DFT results

Compound  Symmetry  Theory  Result
KNbS₂  P6₃/mmc  HSE  calculated least direct gap 1.59 eV
Ca3Bi  P63/mmc  GGA-PBE  volume 33.7 Å³/atom
Cl₆MoW  F222  r²SCAN+U+rVV10  volume 24.2 Å³/atom
Al₃C₃Sc  P6₃/mmc  HSE  calculated least direct gap 2.30 eV